Computed values

Crystal  System  Theory  Remark  Energy barrier for hopping into an adjacent Zr vacancy [eV]
amorphous ZrB₂ with one Zr atom replaced by Be  mean over sites  DFT (r2SCAN)  not checked against measurements; a learned potential made the glass; sites were chosen for an easy hop of the host's atom  0.59
amorphous Zr₄₁Si₁₁N₄₈ with one Zr atom replaced by Nb  mean over sites  DFT (r2SCAN)  not checked against measurements; a learned potential made the glass; some hops don't start from their lowest state; the electronic state varies in some hops; sites were chosen for an easy hop of the host's atom  2.06